DFT results

Formula, Case, Functional, Remark, Isotropic ¹³⁹La hyperfine coupling a [MHz], Axial ¹³⁹La hyperfine coupling b (A∥ = a + 2b) [MHz]
A-type La2O3, "Cr substitutional on La, charge -1, spin 2, about C1 symmetry, nucleus: La with 7 O at 2.34 to 2.96 Å, 3.98 Å from the atom with the most spin", HSE06 hybrid DFT, hardly checked against measurements for such a metal; the isotropic part lacks core polarization, 2.45, 0.20